With r2SCAN on r2SCAN+rVV10 geometries, we obtain for cadmium-doped γ-InSe, R3m, with Cd substituting for 3.12% of the In atoms (5.3×10²⁰ /cm³) (bulk layered crystal, periodic array of neutral dopants, site beside 3 Se and 1 In (in its layer's lower half, along z), at the undoped r2SCAN+rVV10 lattice, site symmetry 3m) (remark: the same calculation in HSE06 missed its lab check; another form is close in energy, and other methods may prefer it) an effect of spin-orbit interaction on the optical effective mass m*$_{opt}$ (pure host, rigid bands, equal hole count) of 1 %. With rev-vdW-DF2//r2SCAN+rVV10, we obtain for the reaction C2H2(g) → C2H2* (addition to dangling bonds; one C atom bonds to each site) at two top atoms that face each other across a trough (bare Si and bare Si) on H-covered Si(110) surface, apart from the reacting sites (surface supercell of 1.25 nm²) (remark: r2SCAN+rVV10 missed its lab check on barriers) an E$_{TS}$ relative to separated reactants of -0.11 eV and a reverse reaction barrier of 2.86 eV. With r2SCAN on r2SCAN+rVV10 geometries, we obtain for a surface Pd atom (bonded to 9 Pd, and to Si of the adsorbate; 0.1 Å above the adsorbate-free surface's top heavy atom; Pd-Pd 2.73 to 2.80 Å, Pd-adsorbate Si 2.61 Å) beside reacted SiH2Cl2 (split into Cl2Si (on Pd) and 2 × H (on Pd)) on bare Pd(111) surface (θ = 0.95 nm⁻²) (remark: other products may be lower) a ground-state Bader charge of Pd of -0.01 e and a Bader charge on core-ionised Pd, counting the hole's positive charge of 0.20 e. Calculations on the Sc$_{Hf}$–F$_{O}$ pair in polar orthorhombic HfO$_2$ (#29) (charge +1, spin 1/2, on the O site with 3 Hf at a mean 2.10 Å, about C1 symmetry, nucleus: Hf with 7 O at 2.09 to 2.21 Å, 2.14 Å from the atom with the most spin) with DD-PBE0 on HSE06 geometries (remark: a lower, rearranged state exists; the electron may be partly the host's own) yield a N↑ − N↓ in the atom's Voronoi cell of -0.012 electrons. With PBE0-D3(BJ) on r2SCAN+rVV10 geometries, we obtain for the reaction Sr-O + H2 → Sr-H + H-O of one molecule with one Sr-O bond in SrTiO$_3$ glass (one 2.47 Å bond taken as a low-product site, its attacked Sr bound to 8 O and its leaving O bound to 1 Ti and 2 Sr at 102° and 117° to the bond) (remark: a learned potential made the glass; reducing the cations instead may be far more favourable; the attacked bond doesn't fully break) a theoretical Γ-point band gap of the product supercell of 5.09 eV. Calculations on an O atom (bonded to 2 In and 2 Zn; 4.00 Å from the defect) at interstitial H (charge +1; as a hydroxyl; nearest metals In at 2.6 Å, In at 2.6 Å, In at 2.7 Å, In at 2.7 Å and In at 2.8 Å) in non-crystalline In–Ga–Zn oxide with [In]:[Ga]:[Zn] = 5:1:3 with DFT (r2SCAN) (remark: not checked against measurements; a learned potential made the glass; without the cell's charged background, about 0.2 eV higher per unit of positive charge; with the core hole its sign may differ) yield an initial-state O 1s core-level shift (CLS) from the mean O binding energy in the defect-free film of 0.00 eV and an O 1s binding energy shift in the initial-state approximation, relative to the same atom without the defect of 0.06 eV. With r2SCAN+rVV10, we obtain for the reaction MgCl2* → Mg vacancy + MgCl2(g) at a top Mg atom (originally bonded to 3 O and 3 F) on fluorinated MgO(111), with 13.1 F per nm² (1.22 nm² cell) (remark: not checked against measurements; a state may be metastable) a ΔE$_{des}$ of the etch product of 5.15 eV. With DFT (r2SCAN), we obtain for an O atom (bonded to 3 Ga; 1.66 Å from the defect) at an O vacancy with two H 4.0 and 5.8 Å away (charge +2; as one H on metal and a hydroxyl; the missing O was bonded to 3 Ga; the metals nearest to the vacant site are Ga at 2.1 Å, Ga at 2.2 Å, Ga at 2.6 Å, Ga at 2.8 Å and Ga at 3.0 Å) in amorphous In-Ga oxide (In:Ga = 1:5) (remark: not checked against measurements; a learned potential made the glass; includes a lasting rearrangement of the glass; without the cell's charged background, about 0.2 eV higher per unit of positive charge; with the core hole its sign may differ) an initial-state O 1s core-level shift (CLS) from the mean O binding energy in the defect-free film of 0.09 eV and an O 1s binding energy shift in the initial-state approximation, relative to the same atom without the defect of 0.04 eV.